Calculated properties

hexagonal ordered Sn0.5Ge0.5 in P63/mmc, (10-10) face, 14.2 Å film; DFT-PBE; average nearest-neighbor distance: 2.882 Å; distance between the top and bottom atomic planes of the slab: 12.92 Å; minimum atomic pair distance r_min: 2.848 Å
rock-salt ZnO in Fm-3m, (001) surface, 10.7 Å film; DFT-PBEsol; average nearest-neighbor distance: 2.124 Å; distance between the top and bottom atomic planes of the slab: 8.579 Å; minimum atomic pair distance r_min: 2.106 Å
tetragonal GaAl2P3 in I-4m2, (100) face, 3.9 Å film; DFT-PBE; average nearest-neighbor distance: 2.301 Å; distance between the top and bottom atomic planes of the slab: 3.731 Å; minimum atomic pair distance r_min: 2.300 Å
FeSi-type CoSi, (001) face, 11.1 Å film; DFT-PBE; average nearest-neighbor distance: 2.313 Å; distance between the top and bottom atomic planes of the slab: 9.565 Å; minimum atomic pair distance r_min: 2.289 Å
trigonal TiSSe in P3m1, two-dimensional structure, 2 layers; PBE+D3(BJ); average nearest-neighbor distance: 2.454 Å; z_max − z_min of the atomic positions: 8.787 Å; average layer-to-layer distance: 5.787 Å
CoWP in Pnma, (100) surface, 5.8 Å film; DFT-PBE; average nearest-neighbor distance: 2.302 Å; distance between the top and bottom atomic planes of the slab: 5.563 Å; minimum atomic pair distance r_min: 2.186 Å
trigonal Te; DFT-PBEsol (remark: doubtful); average nearest-neighbor distance: 2.904 Å; minimum atomic pair distance r_min: 2.904 Å
monoclinic In2Al2BAs5 in Cm, (010) face, 7.9 Å film; DFT-PBEsol; average nearest-neighbor distance: 2.329 Å; distance between the top and bottom atomic planes of the slab: 6.987 Å; minimum atomic pair distance r_min: 2.042 Å
monoclinic PtPd2Hg in C2/m, (010) face, 5.8 Å film; DFT-PBE; average nearest-neighbor distance: 2.730 Å; distance between the top and bottom atomic planes of the slab: 4.650 Å; minimum atomic pair distance r_min: 2.694 Å
rhombohedral GeBi2Te4 in R-3m, two-dimensional structure, 2 layers; r2SCAN+rVV10; average nearest-neighbor distance: 3.026 Å; z_max − z_min of the atomic positions: 25.04 Å; average layer-to-layer distance: 14.04 Å
In2NP in P3m1, (11-20) surface, 5.8 Å film; DFT-PBE; average nearest-neighbor distance: 2.232 Å; distance between the top and bottom atomic planes of the slab: 4.713 Å; minimum atomic pair distance r_min: 2.085 Å
rhombohedral RhCo in R-3m, (11-20) face, 7.8 Å film; DFT-PBEsol; average nearest-neighbor distance: 2.452 Å; distance between the top and bottom atomic planes of the slab: 6.433 Å; minimum atomic pair distance r_min: 2.370 Å
Mn2AlSb, (100) film, about 10 Å thick (on the ordered crystal's own axes), with Pb for the outermost Sb; DFT-PBE; average nearest-neighbor distance: 2.583 Å; z_max − z_min of the atomic positions: 9.394 Å; dNN between a substituted site and the rest of the film: 2.758 Å
trigonal PbSnBi2 in P3m1, (11-20) face, 7.6 Å film; DFT-PBE; average nearest-neighbor distance: 3.108 Å; distance between the top and bottom atomic planes of the slab: 5.126 Å; minimum atomic pair distance r_min: 3.068 Å
CdGeP2 chalcopyrite, (110) face, 4.0 Å film; DFT-PBEsol; average nearest-neighbor distance: 2.313 Å; distance between the top and bottom atomic planes of the slab: 3.061 Å; minimum atomic pair distance r_min: 2.247 Å
rhombohedral InBP2 in R3m, (11-20) face, 7.2 Å film; DFT (LDA); average nearest-neighbor distance: 2.067 Å; distance between the top and bottom atomic planes of the slab: 6.483 Å; minimum atomic pair distance r_min: 1.903 Å